{"compound": "transformation of surface-bound Ta(NH3)Cl2 into surface-bound Ta(HCl)(NH2)Cl on the nitrogen-terminated (10-11) face of epsilon-TaN", "method": "optB88-vdW//rev-vdW-DF2", "remark": "this method puts whole depositions too far uphill", "reaction energy (each species adsorbed separately) [eV]": 1.26}
{"compound": "SiH2F* → SiHF* + H* on Ru(0001)", "method": "r2SCAN+rVV10//rev-vdW-DF2", "remark": "not checked against measurements; a bond is so stretched that an adsorbate may be little more than its pieces", "reaction energy (each species adsorbed separately) [eV]": -0.16}
{"compound": "dissociation of SiIN(C(CH3)(NCH(CH3)2))(CH(CH3)2)* into iPr-amd* and SiI* on Si-terminated CoSi2(111)", "system": "iPr-amd: N,N'-diisopropylacetamidinate", "method": "optB88-vdW//rev-vdW-DF2", "remark": "not checked against measurements", "reaction energy (each species adsorbed separately) [eV]": 0.27}
{"compound": "the reaction BHOH* → BOH* + H* on Mo(111)", "method": "rev-vdW-DF2", "remark": "not checked against measurements", "reaction energy (each species adsorbed separately) [eV]": -0.03}
{"compound": "otherwise clean Si(001)-(2×1) with one subsurface C atom directly below the reaction site", "system": "reaction SiH2* → SiH* + H* (decomposition of an adsorbed fragment; the group's H moves to a surface Si atom that is bonded to its site) bridging neighbouring atoms of two dimers in one row (Si and Si), surface cell area 2.36 nm²", "method": "r2SCAN+rVV10", "remark": "not checked against measurements", "reaction energy (to the product, at the best site found) [eV]": -0.59}
{"compound": "cleavage of iodine from surface-bound SiI2, with SiI and I both staying adsorbed, on TaSi2(10-12) terminated by silicon", "method": "r2SCAN+rVV10//rev-vdW-DF2", "remark": "not checked against measurements; the surface itself rearranges", "reaction energy (each species adsorbed separately) [eV]": -1.05}
{"compound": "the reaction Ni(CH2CHCH2)2* → Ni(CH2CHCH2)(CH2CHCH)* + H* on Ni-terminated δ-Ni2Si(100) (axes b < a < c)", "method": "rev-vdW-DF2", "remark": "this method puts whole depositions too far uphill", "reaction energy (each species adsorbed separately) [eV]": 0.10}
{"compound": "reaction Sc(acac)2* → Sc(acac)* + acac* on Sc/Si-terminated ScSi(010) (axes c < a < b)", "system": "acac: acetylacetonate", "method": "r2SCAN+rVV10//rev-vdW-DF2", "remark": "this method puts whole depositions too far uphill; the program warned about an electronic state", "reaction energy (each species adsorbed separately) [eV]": 1.86}
{"compound": "clean (001) surface of AlAs in the β2(2×4) structure", "system": "reaction 2 As (top layer) → As2(g) + a dimer vacancy (desorption of a group V dimer) at the two atoms of one dimer (bare As and bare As), upper dimer, 2.57 nm² supercell", "method": "HSE06-D3(BJ)//r2SCAN+rVV10", "remark": "not checked against measurements; for the first to leave a perfect terrace", "reaction energy (to the separated products) [eV]": 4.58}
{"compound": "amorphous HfO2 surface bearing 6.7 OH groups per nm²", "system": "reaction O-H* + Hf(OtBu)4 → O-Hf(OtBu)3* + tBuOH (Hf(OtBu)4 = tetrakis(tert-butoxo)hafnium) at a full inhibitor layer of butanethiol (bound by BuSH + OH* → C4H9S* + H2O; 3.3 per nm²), 1.19 nm² surface unit cell", "method": "r2SCAN+rVV10", "remark": "not checked against measurements; a surface atom is drawn up, over an unknown barrier; one patch of a glass that a learned potential made", "reaction energy (from the separated reactants to the adsorbed products) [eV]": 0.10, "reaction energy (from the separated reactants to the separated products) [eV]": 0.52}
{"compound": "amorphous SiO2 with 4.1 OH groups per square nanometer", "system": "reaction O-H* + O-Ru(EtCp)* → (O)2Ru* + EtCpH (later ligand exchange; following O-H* + Ru(EtCp)(dmpd) → O-Ru(EtCp)* + Hdmpd; the grafted Ru is bonded to one O and one OH of the surface; dmpd = 2,4-dimethylpentadienyl), surface cell area 1.45 nm²", "method": "HSE06-D3(BJ)//r2SCAN+rVV10", "remark": "not checked against measurements; may be largely strain; one patch of a glass that a learned potential made", "reaction energy (to the separated products) [eV]": 4.06, "reaction energy (to the adsorbed products, before desorption) [eV]": 0.89, "desorption energy of the gaseous product [eV]": 3.17}
{"compound": "bond-breaking step that turns adsorbed CHOH into adsorbed HCO plus hydrogen adatom on Co/Si-terminated CoSi(100)", "method": "RPBE//rev-vdW-DF2", "remark": "not checked against measurements", "reaction energy (each species adsorbed separately) [eV]": -0.41}
{"compound": "C2H4* + O* -> CH2CH* + OH* on Cu (111)", "method": "rev-vdW-DF2", "remark": "not checked against measurements", "reaction energy (each species adsorbed separately) [eV]": 0.11}
{"compound": "non-crystalline RuO2 skin on Ru(0001) carrying 3.8 OH groups per nm² (native oxide of ruthenium, modelled)", "system": "reaction [C4H12NSi]* + Ru(tmm)(CO)3 → [C4H12NSi]Ru(tmm)(CO)2* + CO (Ru(tmm)(CO)3 = tricarbonyl(trimethylenemethane)ruthenium) at a full inhibitor layer of bis(dimethylamino)dimethylsilane (bound by SiMe2(NMe2)2 + H* → SiC4H12N* + C2H7N; 1.9 per nm²), less one molecule per cell,, 1.57 nm² surface unit cell", "method": "optB88-vdW//r2SCAN+rVV10", "remark": "not checked against measurements; its electronic state is in doubt; one patch of a glass that a learned potential made", "reaction energy (from the separated reactants to the adsorbed products) [eV]": 0.62}
{"compound": "amorphous Si3N4 film surface with NH2 and NH site densities of 4.3 and 4.3 nm⁻², respectively", "system": "reaction N-H* + AlCl3 → N-AlCl2* + HCl, 1.16 nm² surface unit cell", "method": "rev-vdW-DF2//r2SCAN+rVV10", "remark": "not checked against measurements; its edge-sharing tetrahedra may be unusually reactive; one patch of a glass that a learned potential made; the adsorbed by-product has given its proton to another atom; the slab has a lower form", "reaction energy (from the separated reactants to the adsorbed products) [eV]": -1.83, "desorption energy of the gaseous product [eV]": 0.91}
{"compound": "the reaction C2H6* → 2 CH3* on Ru/Si-terminated CsCl-type RuSi(110)", "method": "r2SCAN+rVV10//rev-vdW-DF2", "remark": "not checked against measurements", "reaction energy (each species adsorbed separately) [eV]": 0.83}
{"compound": "the reaction IrCl3* + Si* → IrCl2* + SiCl* on Si-terminated IrSi(011) (axes b < a < c)", "method": "RPBE//rev-vdW-DF2", "remark": "this method puts whole depositions too far uphill; a bond is so stretched that an adsorbate may be little more than its pieces", "reaction energy (each species adsorbed separately) [eV]": -0.90}
{"compound": "elementary step Rh(C2H5)* → Rh* + C2H5* on the Al/Rh-terminated RhAl(110) slab", "method": "rev-vdW-DF2", "remark": "this method puts whole depositions too far uphill", "reaction energy (each species adsorbed separately) [eV]": 0.45}
{"compound": "the reaction SiH3SiH2SiH2* → SiH3SiH2* + SiH2* on Si-terminated ZrSi2(021) (axes c < a < b)", "method": "r2SCAN+rVV10//rev-vdW-DF2", "remark": "not checked against measurements", "reaction energy (each species adsorbed separately) [eV]": -0.71}
{"compound": "unpassivated, adsorbate-free Ge(001) surface, 2×1", "system": "reaction Sn (second layer) + Ge (top layer) → Sn (top layer) + Ge (second layer) (direct exchange between the top two layers; the two bonded atoms swap places directly, with no adatom or vacancy to help), surface cell area 2.56 nm²", "method": "RPBE//r2SCAN+rVV10", "remark": "not checked against measurements; a bare dimer is flat rather than buckled in some state", "reaction energy [eV]": -0.23, "reaction energy (to the product, at the best site found) [eV]": -0.30}
{"compound": "reaction Rh(CH3C(O)CHC(CH2)O)(acac)2* → Rh(acac)2* + CH3C(O)CHC(CH2)O* on Rh(111) precovered with 15.9 Si per nm²", "system": "1.57 nm² cell, acac: acetylacetonate", "method": "optB88-vdW//rev-vdW-DF2", "remark": "this method puts whole depositions too far uphill", "reaction energy (each species adsorbed separately) [eV]": -1.87}
{"compound": "the reaction SiC* → C* + Si* on Si-terminated tetragonal MoSi2(112)", "method": "optB88-vdW//rev-vdW-DF2", "remark": "not checked against measurements; the surface itself rearranges", "reaction energy (each species adsorbed separately) [eV]": 0.81}
{"compound": "SiHCl2* decomposition to SiHCl* + Cl* on the Si termination of C49-TiSi2(021) in the a < c < b cell setting", "method": "rev-vdW-DF2", "remark": "not checked against measurements", "reaction energy (each species adsorbed separately) [eV]": -0.45}
{"compound": "cleavage of chlorine from surface-bound SiClN(CH3)2, with SiN(CH3)2 and Cl both staying adsorbed, on Mo3Si(110) terminated by silicon", "method": "optB88-vdW//rev-vdW-DF2", "remark": "not checked against measurements", "reaction energy (each species adsorbed separately) [eV]": 0.39}